DFT results

At the HSE06 hybrid DFT level, As2P (#8) shows a calculated band gap of 0.7 eV.